Computed values

| Crystal | Space group | Case | Theory | Remark | Result | expt. |
|---|---|---|---|---|---|---|
| V2Fe3S4 | Cm | - | MACE-MPA-0 (machine-learned potential) | - | B0 53 GPa | - |
| Zn2GeSiN4 | I-42m | P substituting for N, 1 in 16 | r2SCAN | - | unit cell dimension a 4.372 Å; cell length c 9.336 Å; average distance from the dopant site to its 4 nearest neighbors 2.171 Å; relative change in volume per atom 4.141 % | - |
| Pt4Cu3Al | C2/m | - | r2SCAN | - | unit cell dimension a 5.618 Å; unit cell dimension b 5.615 Å; cell length c 7.441 Å; ρ_calc 15.24 g/cm^3; mean nearest-neighbour distance 2.619 Å; conventional-cell β 112.1 deg | - |
| B5P2AsSb2 | Imm2 | - | PET-OMAD-S+D3(BJ) (machine-learned potential) | - | Debye temperature (elastic) 592.8 K | - |
| LaScAgGa | F-43m | - | PBEsol | - | electronic density of states near the Fermi level (within about 0.4 eV) 0.956 states/eV per atom | - |
| Zr3ScIr6In4 | Pm | - | MACE-MPA-0 (machine-learned potential) | - | formation enthalpy -0.61 eV per atom | - |
| LaFeO3 (11-20) surface | R-3c | film 5.4 angstroms in thickness | HSE06 | doubtful | calculated energy band gap 1.50 eV | - |
| YCu4Zn2 (100) surface | I4/mmm | film 12.7 angstroms in thickness | PET-OMAD-S (machine-learned potential) | - | surface energy γ 1.60 J/m^2 | - |
| Ca2MgO3 (11-20) surface | P-3m1 | film 8.1 angstroms in thickness | r2SCAN | - | electron affinity (EA) 1.25 eV | - |
| kotulskite (PdTe) | P63/mmc | (11-20) surface, 12.5 Å film | r2SCAN | - | surface energy γ 0.50 J/m^2 | - |
| AcRhH6 | R-3m | - | HSE06 | - | calculated maximum bandgap in the neighbourhood of the Fermi energy 3.187 eV; calculated gap between the highest occupied and lowest unoccupied levels 3.187 eV | - |
| Pt2AuCu (10-10) surface | R-3m | film 8.0 angstroms in thickness | EAM (force field) | - | surface energy γ 1.90 J/m^2 | - |
| Au2ZnAl2 (100) surface | Pmmn | film 10.7 angstroms in thickness | SOGGA | - | electronic density of states near the Fermi level (within about 0.2 eV) 0.305 states/eV per atom | - |
| Nb2Ru | - | (001)-oriented film, approx. thickness 10 Å, Al instead of the outermost Nb | HISS | - | workfunction 2.83 eV | - |
| Hf3SnS8 | P2/m | V substituting for Hf (site 1 of 2), 1 in 6 | rVV10 | - | calculated gap between the highest occupied and lowest unoccupied levels 0.000 eV | - |
| ScCuSSe | C2/m | - | LDA | doubtful: it includes the strain energy of another functional's geometry | formation enthalpy -1.29 eV per atom | - |
| CuIn2PSe2 | I-4m2 | - | PBEsol | - | formation enthalpy -0.34 eV per atom | - |
| ZrNbSb | Pnma | - | r2SCAN | - | calculated energy band gap 0.00 eV | - |
| ZrMnRh2 | Fm-3m | - | PBEsol | - | atomic volume 15.4 Å³ per atom | - |
| Y3TaPt12 | P4/mmm | neutral platinum antisite on the yttrium site (site 2 of 2), 32-atom supercell, referenced to the pure elements | AM05 | doubtful: it includes the strain energy of another functional's geometry | formation energy E_f 4.72 eV | - |
| Ga3NPAs | P3m1 | sulfur at the arsenic position (site 1 of 2), 1 out of 8 | r2SCAN+rVV10 | doubtful: the moment doesn't fit the electron count, so bands are partly filled on this k-mesh | net magnetic moment of the simulation cell (spin only) 0.556 μB; largest on-site spin moment 0.036 μB | - |
| Cd7ZnS2Se6 | Pm | neutral S vacancy (next to 4 Cd), 32-atom cell, from the pure elements | PBEsol | - | formation energy E_f 2.64 eV | - |
| Pt9Cu2In | P4/mmm | - | r2SCAN | - | unit cell dimension a 3.924 Å; cell length c 11.73 Å | - |
| WTa2Nb4 | C2/m | - | PET-MAD-S 1.6 (machine-learned potential) | - | B0 127 GPa | - |
| Nb5Se4 (001) surface | I4/m | film 3.4 angstroms in thickness | r2SCAN | - | surface energy γ 1.31 J/m^2 | - |
| antifluorite Mg2Ge | - | - | HISS | - | calculated maximum bandgap in the neighbourhood of the Fermi energy 0.684 eV; calculated gap between the highest occupied and lowest unoccupied levels 0.684 eV | band gap 0.53 eV (300 K, indirect) |
| Mo2STe3 | C2/m | 2D sheet, number of layers: 1 | r2SCAN+rVV10 | doubtful | electron affinity (EA) 4.25 eV | - |
| CaNi5Al7 | C2 | gallium at the aluminum position (next to 6 Al and 4 Ni), 1 out of 14 | r2SCAN+rVV10 | - | electronic density of states near the Fermi level (within about 0.4 eV) 0.448 states/eV per atom | - |
| BaMg2AuAg (100) surface | I4mm | film 8.9 angstroms in thickness | r2SCAN+SOC | - | surface energy γ 0.74 J/m^2 | - |
| Zn5SSe2Te2 | Cm | - | PBEsol | - | electron effective mass 0.10 mₑ | - |
| MgPd2Cu | C2/m | cobalt at the copper position, 1 out of 8 | HSE06 | - | electronic density of states near the Fermi level (within about 0.4 eV) 0.173 states/eV per atom; spin polarization near EF -1.20 %; net magnetic moment of the simulation cell (spin only) 2.221 μB; largest on-site spin moment 2.148 μB | - |
| FeIrPt6 (100) surface | I4/mmm | film 5.8 angstroms in thickness | r2SCAN | - | workfunction 5.49 eV | - |